Task: estimate the HSE06 + spin-orbit coupling result for hole carriers in orthorhombic AgLaSrTe₂S (Cmcm).
Answer: peak thermoelectric power factor per relaxation time at 300 K 5.6 ×10¹⁰ W/(m K² s), peak thermoelectric power factor per relaxation time at 600 K 15 ×10¹⁰ W/(m K² s) and peak thermoelectric power factor per relaxation time at 900 K 26 ×10¹⁰ W/(m K² s)

Q: What does r2SCAN meta-GGA give for hexagonal Li₂O₂ (P6̄m2) (300 K)?
A: The lattice thermal conductivity along the a axis within a single 100 nm grain is 4.6 W m-1 K-1, the intragrain lattice thermal conductivity along b for a grain size of 100 nm is 4.6 W m-1 K-1 and the phonon thermal conductivity in the c direction inside one 100 nm grain is 8.2 W m-1 K-1.

Q: What does r2SCAN meta-GGA give for hexagonal SnRbIO₆ (P6₃22)?
A: The average vibrational frequency of the rubidium atoms is 80 cm⁻¹, the average vibrational frequency of the tin atoms is 204 cm⁻¹, the average vibrational frequency of the iodine atoms is 270 cm⁻¹ and the average vibrational frequency of the oxygen atoms is 462 cm⁻¹.

Q: What does r²SCAN and r²SCAN+rVV10 give for monoclinic BaSn₂O₄H₂ (P2₁/m)?
A: The electronic dielectric constant is 4.34, the ionic permittivity is 5.80, the optical index n is 2.08, the linear birefringence is 0.255, the reflectance in the transparent region below the gap is 0.124 and the electronic polarizability volume is 18.4 Å³ per formula unit.

Task: estimate the r2SCAN meta-GGA result for tetragonal Ca₄SbPO (I4mm).
Answer: εs 19.9

Task: estimate the r2SCAN meta-GGA result for Rb2Ca2Si3O9 (Pc).
Answer: C46 4.0 GPa

Task: estimate the r²SCAN+rVV10 result for Ba3Bi2 (P-3m1) (at 600 K).
Answer: κL,a 0.46 W m-1 K-1, κph ∥ b 0.46 W m-1 K-1 and phonon thermal conductivity parallel to c 0.46 W m-1 K-1

Task: estimate the r2SCAN meta-GGA result for trigonal AlGeP (P3m1) (300 K).
Answer: median mean free path of heat carriers 170 nm, median speed of heat-carrying phonons 3.3 km s⁻¹ and median lifetime of the phonons responsible for heat conduction 48 ps

Task: estimate the r²SCAN+U and HSE06 result for monoclinic Co₂K₃F₇ (C2) (remark: signs depend on the cell's orientation).
Answer: piezoelectric strain tensor component d34 0.6 pC/N and piezoelectric strain tensor component d36 -0.4 pC/N

Q: What does r2SCAN meta-GGA give for tetragonal Al₂SnB₂O₆F₂ (I4₁/amd) (300 K)?
A: The frequency at 50% cumulative lattice thermal conductivity for 100 nm grains is 76 cm⁻¹ and the frequency at 90% cumulative lattice thermal conductivity for 100 nm grains is 286 cm⁻¹.

Task: estimate the r²SCAN+rVV10 result for orthorhombic AuYBaTe₂Se (Cmcm).
Answer: convex hull distance ΔE_hull 39 meV per atom, atomization energy per atom 4.56 eV/atom, density ρ 7.08 g/cm3 and formation energy with SOC -1.540 eV/atom

Task: estimate the r2SCAN meta-GGA result for monoclinic RuAg₂F₆ (C2/m).
Answer: ΔHf -1.67 eV/atom